Simulation summary

crystal  system  functional  remark  result
O vacancy plus 2 extra H atoms near the interface between (001)-oriented bixbyite In₂O₃ and an amorphous Al₂O₃ overlayer  0.1 Å into the amorphous Al2O3 from interface 1  hybrid DFT (HSE06)  one site in one model; a nearby site is lower; a lower state of another sort isn't counted; a lower structure may be missing; the passivant doesn't stay bonded at the defect; its depth differs with its charge; not checked against measurements  total detachment energy of 2 H to free atoms at unchanged charge state +2 5.44 eV
an O vacancy with added 2 H near the interface of amorphous Al2O3 on amorphous InGaZnO4  0.4 Å into the amorphous Al2O3 from interface 2  hybrid DFT (HSE06)  one site in one model; includes a wider rearrangement of the stack; an unsure charge correction; a lower structure may be missing; not checked against measurements  total detachment energy of 2 H to free atoms at unchanged charge state +2 4.94 eV
V_O–2H complex near the interface of a-SiO₂ on a-InGaZnO₄  1.6 Å into the amorphous SiO2 from interface 1  hybrid DFT (HSE06)  one site in one model; a nearby site is lower; a lower state of another sort isn't counted; includes a wider rearrangement of the stack; not checked against measurements  total detachment energy of 2 H to free atoms at unchanged charge state +1 3.76 eV
Si vacancy with added 2 H near the interface of Si3N4 on Si(001)  3.8 Å into the Si from interface 1  HISS  one site in one model; the defect moves or rebonds away from this site; includes a wider rearrangement of the stack; the carrier is trapped on other atoms nearby; not checked against measurements  total detachment energy of 2 H to free atoms at unchanged charge state -1 5.60 eV